DFT-r2SCAN run on Co4Ni (space group I4/m) finished: vib. free energy (50 K) = 37 meV/atom, vib. free energy (100 K) = 35 meV/atom, vib. free energy (200 K) = 21 meV/atom, vib. free energy (298 K) = -3 meV/atom, vib. free energy (600 K) = -120 meV/atom, vib. free energy (1000 K) = -334 meV/atom
DFT-r2SCAN run on Ti3O3N2 (space group Cmcm) finished: vib. free energy (50 K) = 76 meV/atom, vib. free energy (100 K) = 75 meV/atom, vib. free energy (200 K) = 69 meV/atom, vib. free energy (298 K) = 56 meV/atom, vib. free energy (600 K) = -17 meV/atom, vib. free energy (1000 K) = -169 meV/atom
r2SCAN+U run on Fe10O11 (space group P-1) finished: vib. free energy (50 K) = 56 meV/atom, vib. free energy (100 K) = 54 meV/atom, vib. free energy (200 K) = 45 meV/atom, vib. free energy (298 K) = 28 meV/atom, vib. free energy (600 K) = -64 meV/atom, vib. free energy (1000 K) = -243 meV/atom
r2SCAN+rVV10 run on CaLa2Se4 (space group I-42d) finished: vib. free energy (50 K) = 23 meV/atom, vib. free energy (100 K) = 18 meV/atom, vib. free energy (200 K) = -6 meV/atom, vib. free energy (298 K) = -41 meV/atom, vib. free energy (600 K) = -193 meV/atom, vib. free energy (1000 K) = -455 meV/atom
r2SCAN+U run on AgFeO4 (space group P-1) finished: vib. free energy (50 K) = 64 meV/atom, vib. free energy (100 K) = 62 meV/atom, vib. free energy (200 K) = 51 meV/atom, vib. free energy (298 K) = 33 meV/atom, vib. free energy (600 K) = -59 meV/atom, vib. free energy (1000 K) = -237 meV/atom
DFT-r2SCAN run on kröhnkite-type Na2Cd(SeO4)2·2H2O finished: vib. free energy (50 K) = 118 meV/atom, vib. free energy (100 K) = 116 meV/atom, vib. free energy (200 K) = 105 meV/atom, vib. free energy (298 K) = 88 meV/atom, vib. free energy (600 K) = 4 meV/atom, vib. free energy (1000 K) = -156 meV/atom
DFT-r2SCAN run on Cu3AsSe3S (space group Cm) finished: vib. free energy (50 K) = 28 meV/atom, vib. free energy (100 K) = 23 meV/atom, vib. free energy (200 K) = 1 meV/atom, vib. free energy (298 K) = -31 meV/atom, vib. free energy (600 K) = -175 meV/atom, vib. free energy (1000 K) = -425 meV/atom
r2SCAN+U run on CoInF6 (space group P-1) finished: vib. free energy (50 K) = 51 meV/atom, vib. free energy (100 K) = 49 meV/atom, vib. free energy (200 K) = 36 meV/atom, vib. free energy (298 K) = 15 meV/atom, vib. free energy (600 K) = -90 meV/atom, vib. free energy (1000 K) = -285 meV/atom
r2SCAN+rVV10 run on AuPS4 (space group P-1) finished: vib. free energy (50 K) = 47 meV/atom, vib. free energy (100 K) = 42 meV/atom, vib. free energy (200 K) = 24 meV/atom, vib. free energy (298 K) = -2 meV/atom, vib. free energy (600 K) = -124 meV/atom, vib. free energy (1000 K) = -343 meV/atom
DFT-r2SCAN run on GaAl3As4 (space group P-43m) finished: vib. free energy (50 K) = 42 meV/atom, vib. free energy (100 K) = 39 meV/atom, vib. free energy (200 K) = 24 meV/atom, vib. free energy (298 K) = 0.0 meV/atom, vib. free energy (600 K) = -116 meV/atom, vib. free energy (1000 K) = -328 meV/atom
r2SCAN+rVV10 run on thallium hexachlorostannate (space group Fm-3m) finished: vib. free energy (50 K) = 22 meV/atom, vib. free energy (100 K) = 14 meV/atom, vib. free energy (200 K) = -16 meV/atom, vib. free energy (298 K) = -58 meV/atom, vib. free energy (600 K) = -228 meV/atom, vib. free energy (1000 K) = -513 meV/atom
DFT-r2SCAN run on In2CrS4 (space group Imma) finished: vib. free energy (50 K) = 35 meV/atom, vib. free energy (100 K) = 32 meV/atom, vib. free energy (200 K) = 15 meV/atom, vib. free energy (298 K) = -13 meV/atom, vib. free energy (600 K) = -140 meV/atom, vib. free energy (1000 K) = -366 meV/atom
DFT-r2SCAN run on CdZnS2 (space group Cm) finished: vib. free energy (50 K) = 35 meV/atom, vib. free energy (100 K) = 30 meV/atom, vib. free energy (200 K) = 11 meV/atom, vib. free energy (298 K) = -18 meV/atom, vib. free energy (600 K) = -150 meV/atom, vib. free energy (1000 K) = -384 meV/atom
DFT-r2SCAN run on Ta4Ni2N (space group Fd-3m) finished: vib. free energy (50 K) = 41 meV/atom, vib. free energy (100 K) = 38 meV/atom, vib. free energy (200 K) = 22 meV/atom, vib. free energy (298 K) = -4 meV/atom, vib. free energy (600 K) = -125 meV/atom, vib. free energy (1000 K) = -343 meV/atom
DFT-r2SCAN run on cobalt iodate (space group P2_1) finished: vib. free energy (50 K) = 62 meV/atom, vib. free energy (100 K) = 59 meV/atom, vib. free energy (200 K) = 47 meV/atom, vib. free energy (298 K) = 27 meV/atom, vib. free energy (600 K) = -72 meV/atom, vib. free energy (1000 K) = -259 meV/atom
DFT-r2SCAN run on scheelite-type LiBiF4 finished: vib. free energy (50 K) = 45 meV/atom, vib. free energy (100 K) = 42 meV/atom, vib. free energy (200 K) = 28 meV/atom, vib. free energy (298 K) = 5 meV/atom, vib. free energy (600 K) = -107 meV/atom, vib. free energy (1000 K) = -314 meV/atom
r2SCAN+rVV10 run on Ag2CdSnTe2Se2 (space group Fmm2) finished: vib. free energy (50 K) = 18 meV/atom, vib. free energy (100 K) = 9 meV/atom, vib. free energy (200 K) = -23 meV/atom, vib. free energy (298 K) = -66 meV/atom, vib. free energy (600 K) = -243 meV/atom, vib. free energy (1000 K) = -538 meV/atom
r2SCAN+U+rVV10 run on titanium(III) oxychloride (space group Pmmn) finished: vib. free energy (50 K) = 55 meV/atom, vib. free energy (100 K) = 53 meV/atom, vib. free energy (200 K) = 42 meV/atom, vib. free energy (298 K) = 23 meV/atom, vib. free energy (600 K) = -76 meV/atom, vib. free energy (1000 K) = -262 meV/atom
r2SCAN+rVV10 run on W3MoTe6Se2 (space group P-6m2) finished: vib. free energy (50 K) = 29 meV/atom, vib. free energy (100 K) = 24 meV/atom, vib. free energy (200 K) = 4 meV/atom, vib. free energy (298 K) = -27 meV/atom, vib. free energy (600 K) = -167 meV/atom, vib. free energy (1000 K) = -411 meV/atom
DFT-r2SCAN run on europium aluminum borate (space group C2) finished: vib. free energy (50 K) = 107 meV/atom, vib. free energy (100 K) = 107 meV/atom, vib. free energy (200 K) = 102 meV/atom, vib. free energy (298 K) = 92 meV/atom, vib. free energy (600 K) = 34 meV/atom, vib. free energy (1000 K) = -93 meV/atom
DFT-r2SCAN run on Ca3CuRhO6 (space group C2/c) finished: vib. free energy (50 K) = 59 meV/atom, vib. free energy (100 K) = 57 meV/atom, vib. free energy (200 K) = 48 meV/atom, vib. free energy (298 K) = 31 meV/atom, vib. free energy (600 K) = -60 meV/atom, vib. free energy (1000 K) = -237 meV/atom
DFT-r2SCAN run on SrCaO2 (space group R-3m) finished: vib. free energy (50 K) = 47 meV/atom, vib. free energy (100 K) = 46 meV/atom, vib. free energy (200 K) = 35 meV/atom, vib. free energy (298 K) = 14 meV/atom, vib. free energy (600 K) = -88 meV/atom, vib. free energy (1000 K) = -281 meV/atom
r2SCAN+rVV10 run on MnIn2Se3S (space group P1) finished: vib. free energy (50 K) = 28 meV/atom, vib. free energy (100 K) = 22 meV/atom, vib. free energy (200 K) = -1 meV/atom, vib. free energy (298 K) = -35 meV/atom, vib. free energy (600 K) = -183 meV/atom, vib. free energy (1000 K) = -438 meV/atom
DFT-r2SCAN run on ZnH2C4O4 (space group C2/c) finished: vib. free energy (50 K) = 154 meV/atom, vib. free energy (100 K) = 153 meV/atom, vib. free energy (200 K) = 145 meV/atom, vib. free energy (298 K) = 132 meV/atom, vib. free energy (600 K) = 68 meV/atom, vib. free energy (1000 K) = -59 meV/atom